Computed values

amorphous indium-gallium oxide (1:2 In:Ga), Ga atom (neighbours O at 1.85, 1.87 and 1.88 Å; H at 1.60 Å; nearest metal Ga at 3.06 Å; 1.6 Å from the defect) at an O vacancy holding one H (charge +1; as H on metal; the missing O was bonded to 1 In and 2 Ga; nearest metals Ga at 1.8 Å, Ga at 1.9 Å, In at 2.1 Å, Ga at 3.0 Å and Ga at 3.3 Å) by r2SCAN ΔSCF (remark: not checked against measurements; a learned potential made the glass; without the cell's charged background, about 0.2 eV higher per unit of positive charge) => Ga 2p chemical shift in binding energy, referenced to the average of all Ga sites in the defect-free film 0.31 eV
amorphous Ga-Zn oxide (Ga:Zn = 2:1), Ga atom (neighbours O at 1.83, 1.86, 1.87 and 1.87 Å; nearest metal Ga at 2.91 Å), defect-free, quenched sample 3 by HSE06 ΔSCF on r2SCAN geometries (remark: not checked against measurements; a learned potential made the glass) => Ga 2p chemical shift in binding energy, referenced to the average of all Ga sites in the defect-free film 0.15 eV
SiO2 on the polar faces of GaN, Ga atom (bonded to 3 N at 1.87 to 1.89 Å; 3.2 Å from the defect's centre; 1.1 Å into the GaN from the interface at the Ga face (0001) of GaN) at an O vacancy with added H (charge +1; 0.9 Å into the amorphous SiO2 from the interface at the Ga face (0001) of GaN) in a stack by r2SCAN ΔSCF on HSE06 geometries (remark: atoms' shifts narrowly missed their lab check; one small model of the interface) => change in the same atom's Ga 2p binding energy on introducing the defect 0.70 eV
Ga2O3 in the amorphous phase, Ga atom (neighbours O at 1.89, 1.93, 1.96 and 2.01 Å; H at 1.66 Å; nearest metal Ga at 2.68 Å; 1.66 Å from the defect) at interstitial H (charge -1; as H on metal; nearest metals Ga at 1.7 Å, Ga at 1.9 Å, Ga at 2.8 Å, Ga at 3.2 Å and Ga at 3.3 Å) by HSE06 ΔSCF on r2SCAN geometries (remark: not checked against measurements; a learned potential made the glass; usually not the lowest form at this charge; without the cell's charged background, about 0.2 eV higher per unit of positive charge) => Ga 2p chemical shift in binding energy, referenced to the average of all Ga sites in the defect-free film -0.49 eV
a-Al2O3-coated a-InGa3Zn2O8, Ga atom (bonded to 4 O at 1.81 to 1.89 Å; 2.4 Å from the defect's centre; 0.4 Å into the amorphous InGa3Zn2O8 from the interface) at an O vacancy (charge +2; 0.2 Å into the amorphous InGa3Zn2O8 from the interface) in a stack by PBEsol ΔSCF on HSE06 geometries (remark: atoms' shifts narrowly missed their lab check; one small model of the interface; includes a wider rearrangement of the stack) => change in the same atom's Ga 2p binding energy on introducing the defect 0.43 eV, initial-state part of the defect-induced Ga 2p BE shift (same atom, with vs. without the defect) 0.34 eV, screening part of the defect-induced Ga 2p core-level shift (same atom, with vs. without the defect) 0.09 eV
amorphous gallium-zinc oxide (1:2 Ga:Zn), Ga atom (neighbours O at 1.83, 1.84, 2.00 and 2.18 Å; H at 1.63 Å; nearest metal Ga at 2.93 Å; 1.63 Å from the defect) at an O vacancy holding two H (charge 0; as two H on metals; the missing O was bonded to 2 Ga and 1 Zn; nearest metals Zn at 1.7 Å, Ga at 2.3 Å, Ga at 2.3 Å, Zn at 3.4 Å and Ga at 3.4 Å) by LAK ΔSCF on r2SCAN geometries (remark: not checked against measurements; a learned potential made the glass) => Ga 2p chemical shift in binding energy, referenced to the average of all Ga sites in the defect-free film 0.10 eV
a-In–Ga–Zn–O with cation ratio In:Ga:Zn = 1:1:4, Ga atom (neighbours O at 1.79, 1.83, 1.84 and 1.94 Å; nearest metal In at 3.04 Å), defect-free, melt-quenched sample 6 by LAK ΔSCF on r2SCAN geometries (remark: not checked against measurements; a learned potential made the glass) => Ga 2p chemical shift in binding energy, referenced to the average of all Ga sites in the defect-free film 0.18 eV
zinc-blende gallium phosphide (#216), complex formed by a N substitutional on P and a Ga monovacancy (N_{P}–V_{Ga}), charge -3, atom: Ga with 1 N at 1.91 Å and 3 P at 2.42 Å, 1.9 Å from the defect by r2SCAN ΔSCF (remark: such values missed their lab check, which had only other elements; one k-point can split like atoms by about 0.3 eV) => ΔBE(Ga 2p) vs. defect-free bulk -0.89 eV, initial-state term of ΔEB(Ga 2p) (defective minus perfect crystal) -1.06 eV, ΔEB(Ga 2p) due to final-state effects (vs. the pristine host) 0.17 eV
amorphous gallium-zinc oxide (1:5 Ga:Zn), nearest metal to an H on metal at an O vacancy holding one H (charge +1) by r2SCAN ΔSCF (remark: not checked against measurements; a learned potential made the glass; without the cell's charged background, about 0.2 eV higher per unit of positive charge; some sites include a lasting rearrangement of the glass) => mean Ga 2p core-level binding-energy shift over 10 Ga sites (relative to the Ga mean in the defect-free film) 0.30 eV, lowest Ga 2p chemical shift from the mean gallium binding energy in the defect-free film (10 sites where the atom is gallium) -0.51 eV, Ga 2p BE shift vs. the defect-free film's Ga mean (highest of 10 sites occupied by Ga) 0.68 eV, mean Zn 2p core-level binding-energy shift over 12 Zn sites (relative to the Zn mean in the defect-free film) 0.34 eV, lowest Zn 2p chemical shift from the mean zinc binding energy in the defect-free film (12 sites where the atom is zinc) -0.06 eV, Zn 2p BE shift vs. the defect-free film's Zn mean (highest of 12 sites occupied by Zn) 0.77 eV
Si3N4/Al0.25Ga0.75N (polar faces), Ga atom (bonded to 3 N at 1.87 to 2.10 Å and 1 Si at 2.47 Å; 1.8 Å from the defect's centre; 1.1 Å into the Al0.25Ga0.75N from the interface at the N face (000-1) of Al0.25Ga0.75N) at an N vacancy (charge -1; 0.8 Å into the Al0.25Ga0.75N from the interface at the N face (000-1) of Al0.25Ga0.75N) in a stack by HSE06 ΔSCF (remark: atoms' shifts narrowly missed their lab check; one small model of the interface) => change in the same atom's Ga 2p binding energy on introducing the defect -0.85 eV
amorphous indium-gallium oxide (2:1 In:Ga), Ga atom (neighbours O at 1.83, 1.86, 1.87 and 1.89 Å; nearest metal Ga at 3.07 Å; 1.77 Å from the defect) at an O vacancy (charge +2; the missing O was bonded to 3 In and 1 Ga; nearest metals Ga at 1.8 Å, In at 2.1 Å, In at 2.1 Å, In at 2.6 Å and Ga at 3.8 Å) by LAK ΔSCF on r2SCAN geometries (remark: not checked against measurements; a learned potential made the glass; includes a lasting rearrangement of the glass; without the cell's charged background, about 0.2 eV higher per unit of positive charge) => Ga 2p chemical shift in binding energy, referenced to the average of all Ga sites in the defect-free film 0.03 eV
a-In–Ga–Zn–O with cation ratio In:Ga:Zn = 1:4:1, Ga atom (with a share of the trapped electrons; neighbours O at 1.88, 1.94 and 1.96 Å; nearest metal Ga at 2.59 Å; 1.41 Å from the defect) at an O vacancy (charge 0; the missing O was bonded to 3 Ga and 1 Zn; nearest metals Ga at 1.4 Å, Ga at 1.8 Å, Ga at 2.4 Å, Zn at 2.5 Å and Ga at 3.7 Å) by LAK ΔSCF on r2SCAN geometries (remark: not checked against measurements; a learned potential made the glass) => Ga 2p chemical shift in binding energy, referenced to the average of all Ga sites in the defect-free film -0.77 eV
a-In–Ga–Zn–O with cation ratio In:Ga:Zn = 3:1:1, Ga atom (neighbours O at 1.81, 1.82, 1.89 and 1.95 Å; nearest metal In at 3.00 Å), defect-free, melt-quenched sample 6 by HSE06 ΔSCF on r2SCAN geometries (remark: not checked against measurements; a learned potential made the glass) => Ga 2p chemical shift in binding energy, referenced to the average of all Ga sites in the defect-free film 0.37 eV
amorphous gallium-zinc oxide (5:1 Ga:Zn), Ga atom (with a share of the trapped electrons; neighbours O at 1.86, 1.88 and 1.98 Å; nearest metal Ga at 2.38 Å; 1.7 Å from the defect) at an O vacancy with one H 3.9 Å away (charge -1; as H on metal; the missing O was bonded to 2 Ga and 2 Zn; the metals nearest to the vacant site are Ga at 1.4 Å, Ga at 1.7 Å, Ga at 2.1 Å, Ga at 3.0 Å and Ga at 3.6 Å) by LAK ΔSCF on r2SCAN geometries (remark: not checked against measurements; a learned potential made the glass; metals trap two of the electrons; without the cell's charged background, about 0.2 eV higher per unit of positive charge) => Ga 2p chemical shift in binding energy, referenced to the average of all Ga sites in the defect-free film -0.54 eV
Al0.25Ga0.75N coherently grown on (0001)-oriented GaN, Ga atom (bonded to 1 H at 1.83 Å and 4 N at 1.97 to 2.03 Å; bonded to the added H; 3.5 Å into the GaN from the interface at the Ga face (0001) of GaN) at interstitial H (charge -1; 2.9 Å into the GaN from the interface at the Ga face (0001) of GaN) in a stack by PBEsol ΔSCF on HSE06 geometries (remark: atoms' shifts narrowly missed their lab check; one small model of the interface; the alloy is an ordered stand-in) => change in the same atom's Ga 2p binding energy on introducing the defect -0.67 eV, initial-state part of the defect-induced Ga 2p BE shift (same atom, with vs. without the defect) -0.65 eV, screening part of the defect-induced Ga 2p core-level shift (same atom, with vs. without the defect) -0.02 eV
amorphous Al2O3 on amorphous In3GaZn2O8, Ga atom (bonded to 4 O at 1.81 to 1.86 Å; 3.4 Å from the defect's centre; 0.2 Å into the amorphous In3GaZn2O8 from the interface) at an O vacancy with added NH (charge +6; 0.6 Å into the amorphous In3GaZn2O8 from the interface) in a stack by PBEsol ΔSCF on HSE06 geometries (remark: atoms' shifts narrowly missed their lab check; one small model of the interface; includes a wider rearrangement of the stack; an unsure alignment; atoms move off their sites; the passivant doesn't stay bonded at the defect) => Ga 2p BE shift (reference: mean peak position inside the amorphous In3GaZn2O8, defect absent) 0.60 eV, Ga 2p ΔBE (initial-state part, ref. mean BE inside a-In3GaZn2O8 without the defect) 0.43 eV, screening contribution to the Ga 2p binding-energy shift with respect to the average inside the a-In3GaZn2O8 without the defect 0.17 eV
a-In–Ga–Zn–O with cation ratio In:Ga:Zn = 3:2:1, Ga atom (neighbours O at 1.82, 1.88 and 1.94 Å; H at 1.52 Å; nearest metal Zn at 2.77 Å; 1.52 Å from the defect) at an O vacancy holding one H (charge -1; as H on metal; the missing O was bonded to 1 In, 1 Ga and 1 Zn; nearest metals In at 1.7 Å, Ga at 1.8 Å, Ga at 2.7 Å, Ga at 3.1 Å and In at 3.7 Å) by LAK ΔSCF on r2SCAN geometries (remark: not checked against measurements; a learned potential made the glass; metals trap two of the electrons, and in HSE06 such forms are almost never as stable as charge +1; includes a lasting rearrangement of the glass; without the cell's charged background, about 0.2 eV higher per unit of positive charge) => Ga 2p chemical shift in binding energy, referenced to the average of all Ga sites in the defect-free film 0.02 eV
amorphous In-Ga oxide (In:Ga = 1:1), metal atom (of those within 4 Å) whose 1s level changes most at interstitial H (charge +1) by LAK ΔSCF on r2SCAN geometries (remark: not checked against measurements; a learned potential made the glass; without the cell's charged background, about 0.2 eV higher per unit of positive charge; some sites include a lasting rearrangement of the glass) => mean Ga 2p core-level binding-energy shift over 13 Ga sites (relative to the Ga mean in the defect-free film) 0.30 eV, lowest Ga 2p chemical shift from the mean gallium binding energy in the defect-free film (13 sites where the atom is gallium) -0.19 eV, Ga 2p BE shift vs. the defect-free film's Ga mean (highest of 13 sites occupied by Ga) 0.71 eV, Ga 2p ⟨ΔEb⟩ over the 8 sites with bonds to 4 O (zero at the mean Ga binding energy of the film without defects) 0.41 eV, Ga 2p ⟨ΔEb⟩ over the 5 sites with bonds to 5 O (zero at the mean Ga binding energy of the film without defects) 0.13 eV, mean In 3d core-level binding-energy shift over 19 In sites (relative to the In mean in the defect-free film) 0.31 eV
HfZrO4 (Pc), Ga on Hf's site next to Y on Zr's site, polar orthorhombic phase, Hf and Zr in alternate (001) planes, charge 0, atom: Ga with 6 O at 1.87 to 2.30 Å, part of the defect by PBEsol ΔSCF on r2SCAN geometries (remark: such values missed their lab check, which had only other elements) => ΔEB(Ga 2p) relative to Ga_Hf (q = -1) 0.30 eV
amorphous In-Ga-Zn oxide (In:Ga:Zn = 2:3:1), Ga atom (neighbours O at 1.83, 1.84 and 1.88 Å; H at 1.62 Å; nearest metal Ga at 3.02 Å; 1.62 Å from the defect) at an O vacancy holding one H (charge +1; as H on metal; the missing O was bonded to 1 In and 2 Ga; nearest metals Ga at 1.8 Å, In at 1.9 Å, Ga at 2.8 Å, Ga at 3.3 Å and Ga at 3.4 Å) by HSE06 ΔSCF on r2SCAN geometries (remark: not checked against measurements; a learned potential made the glass; without the cell's charged background, about 0.2 eV higher per unit of positive charge) => Ga 2p chemical shift in binding energy, referenced to the average of all Ga sites in the defect-free film 0.42 eV
amorphous InGaZnO4 (cooled at 3 K/ps), Ga atom (with a share of the trapped electrons; neighbours O at 1.94, 1.98, 2.07 and 2.25 Å; nearest metal Zn at 2.53 Å; 1.91 Å from the defect) at an O vacancy holding one H (charge -1; as H on metal; the missing O was bonded to 1 In, 1 Ga and 2 Zn; nearest metals Zn at 1.3 Å, Ga at 1.9 Å, Zn at 1.9 Å, In at 2.6 Å and Ga at 3.2 Å) by LAK ΔSCF on r2SCAN geometries (remark: not checked against measurements; a learned potential made the glass; it may ionize in a larger cell; metals trap two of the electrons, and in HSE06 such forms are almost never as stable as charge +1; without the cell's charged background, about 0.2 eV higher per unit of positive charge) => Ga 2p chemical shift in binding energy, referenced to the average of all Ga sites in the defect-free film -0.52 eV
amorphous SiO2 on amorphous InGaZnO4, Ga atom (bonded to 4 O at 1.83 to 1.90 Å; 2.4 Å from the defect's centre; 6.0 Å into the amorphous InGaZnO4 from the other interface) at an O vacancy with added H (charge +3; 6.3 Å into the amorphous InGaZnO4 from the interface) in a stack by PBEsol ΔSCF on HSE06 geometries (remark: atoms' shifts narrowly missed their lab check; one small model of the interface; includes a wider rearrangement of the stack; an unsure alignment; atoms move off their sites; the passivant doesn't stay bonded at the defect) => change in the same atom's Ga 2p binding energy on introducing the defect 0.83 eV, initial-state part of the defect-induced Ga 2p BE shift (same atom, with vs. without the defect) 0.80 eV, screening part of the defect-induced Ga 2p core-level shift (same atom, with vs. without the defect) 0.03 eV
amorphous indium-gallium oxide (1:5 In:Ga), metal with a share of the trapped electrons at interstitial H (charge -1; with two electrons trapped on metals) by r2SCAN ΔSCF (remark: not checked against measurements; a learned potential made the glass; without the cell's charged background, about 0.2 eV higher per unit of positive charge; some sites may ionize in a larger cell; some sites aren't minima in HSE06; most sites include a lasting rearrangement of the glass; most sites are probably less stable than at charge +1) => mean Ga 2p core-level binding-energy shift over 35 Ga sites (relative to the Ga mean in the defect-free film) -0.51 eV, lowest Ga 2p chemical shift from the mean gallium binding energy in the defect-free film (35 sites where the atom is gallium) -1.44 eV, Ga 2p BE shift vs. the defect-free film's Ga mean (highest of 35 sites occupied by Ga) -0.08 eV, Ga 2p ⟨ΔEb⟩ over the 32 sites with bonds to 3 O (zero at the mean Ga binding energy of the film without defects) -0.52 eV, Ga 2p ⟨ΔEb⟩ over the 3 sites with bonds to 4 O (zero at the mean Ga binding energy of the film without defects) -0.38 eV
amorphous In-Ga-Zn oxide (In:Ga:Zn = 2:1:1), Ga atom (with a share of the trapped electrons; neighbours O at 1.84, 1.87 and 1.88 Å; nearest metal In at 2.64 Å; 1.71 Å from the defect) at an O vacancy with one H 2.3 Å away (charge -1; as H on metal; the missing O was bonded to 1 In and 2 Ga; the metals nearest to the vacant site are Ga at 1.7 Å, In at 1.7 Å, Ga at 2.2 Å, Zn at 3.2 Å and In at 3.2 Å) by HSE06 ΔSCF on r2SCAN geometries (remark: not checked against measurements; a learned potential made the glass; it may ionize in a larger cell; metals trap two of the electrons, and in HSE06 such forms are almost never as stable as charge +1; without the cell's charged background, about 0.2 eV higher per unit of positive charge) => Ga 2p chemical shift in binding energy, referenced to the average of all Ga sites in the defect-free film -0.36 eV
rutile titanium dioxide, complex formed by a Ga substitutional on Ti and the H interstitial (Ga_{Ti}–H_{i}), charge 0, atom: Ga with 6 O at 1.94 to 2.03 Å, part of the defect by PBEsol ΔSCF on r2SCAN geometries (remark: such values missed their lab check, which had only other elements) => ΔEB(Ga 2p) relative to Ga_Ti (q = -1) 0.06 eV
4H-silicon carbide, complex formed by a F substitutional on C and a Ga substitutional on Si (F_{C}–Ga_{Si}), 4H polytype, charge +2, on the Si site with 4 C at 1.89 to 1.90 Å and the C site with 4 Si at 1.89 Å, atom: Ga with 3 C at 1.93 to 1.94 Å and 1 F at 2.36 Å, part of the defect by HSE06 ΔSCF on r2SCAN geometries (remark: such values missed their lab check, which had only other elements) => ΔEB(Ga 2p) relative to Ga_Si (q = -1) 2.20 eV
Si3N4/GaN (polar faces), Ga atom (bonded to 3 N at 1.97 to 2.07 Å and 1 Ga at 2.76 Å; 1.8 Å from the defect's centre; 4.1 Å into the GaN from the interface at the N face (000-1) of GaN) at an N vacancy (charge -1; 3.3 Å into the GaN from the interface at the N face (000-1) of GaN) in a stack by PBEsol ΔSCF on HSE06 geometries (remark: atoms' shifts narrowly missed their lab check; one small model of the interface) => change in the same atom's Ga 2p binding energy on introducing the defect -0.67 eV, initial-state part of the defect-induced Ga 2p BE shift (same atom, with vs. without the defect) -0.18 eV, screening part of the defect-induced Ga 2p core-level shift (same atom, with vs. without the defect) -0.49 eV
a-Al2O3-coated a-InGaZnO4, Ga atom (bonded to 3 O at 1.79 to 1.83 Å and 1 F at 1.91 Å; bonded to the added F; 0.4 Å into the amorphous InGaZnO4 from the interface) at an O vacancy with added F (charge +1; 0.9 Å into the amorphous Al2O3 from the interface) in a stack by PBEsol ΔSCF on HSE06 geometries (remark: atoms' shifts narrowly missed their lab check; one small model of the interface; includes a wider rearrangement of the stack; atoms move off their sites) => Ga 2p BE shift (reference: mean peak position inside the amorphous InGaZnO4, defect absent) 0.37 eV, Ga 2p ΔBE (initial-state part, ref. mean BE inside a-InGaZnO4 without the defect) 0.11 eV, screening contribution to the Ga 2p binding-energy shift with respect to the average inside the a-InGaZnO4 without the defect 0.26 eV
a-In–Ga–Zn–O with cation ratio In:Ga:Zn = 1:2:1, Ga atom (with a share of the trapped electrons; neighbours O at 1.85, 1.92 and 1.97 Å; nearest metal Zn at 2.44 Å; 1.44 Å from the defect) at an O vacancy with one H 2.4 Å away (charge -1; as H on metal; the missing O was bonded to 3 Ga; the metals nearest to the vacant site are Ga at 1.4 Å, Zn at 2.0 Å, Ga at 2.3 Å, Zn at 3.0 Å and Ga at 3.2 Å) by r2SCAN ΔSCF (remark: not checked against measurements; a learned potential made the glass; metals trap two of the electrons, and in HSE06 such forms are almost never as stable as charge +1; without the cell's charged background, about 0.2 eV higher per unit of positive charge) => Ga 2p chemical shift in binding energy, referenced to the average of all Ga sites in the defect-free film -0.57 eV
Al2O3 on In0.5Ga0.5As(110), Ga atom (bonded to 1 F at 2.02 Å and 3 As at 2.43 to 2.50 Å; bonded to the added F; 1.4 Å into the In0.5Ga0.5As from the interface) at a Ga dangling bond (backed by three As) with added F (charge 0; 0.6 Å into the In0.5Ga0.5As from the interface) in a stack by PBEsol ΔSCF on HSE06 geometries (remark: atoms' shifts narrowly missed their lab check; one small model of the interface; the alloy is an ordered stand-in) => ΔBE(Ga 2p) vs. the interior average of defect-free In0.5Ga0.5As 0.30 eV, Ga 2p core-level shift in the initial-state approximation, relative to the average for atoms inside the In0.5Ga0.5As in the absence of the defect -0.02 eV, screening contribution to the Ga 2p core-level shift, referenced to the average inside the In0.5Ga0.5As without the defect 0.32 eV
amorphous indium-gallium oxide (3:1 In:Ga), Ga atom (neighbours O at 1.82, 1.82, 1.86 and 1.90 Å; nearest metal Ga at 3.17 Å), defect-free, melt-quenched sample 7 by r2SCAN ΔSCF (remark: not checked against measurements; a learned potential made the glass) => Ga 2p chemical shift in binding energy, referenced to the average of all Ga sites in the defect-free film -0.36 eV
zinc-blende GaAs (F-43m), interstitial Rh, charge -1, atom: Ga with 4 As at 2.45 to 2.56 Å and 1 Rh at 2.47 Å, 2.5 Å from the defect by HSE06 ΔSCF on r2SCAN geometries (remark: such values missed their lab check, which had only other elements; one k-point can split like atoms by about 0.3 eV) => ΔBE(Ga 2p) vs. defect-free bulk -0.64 eV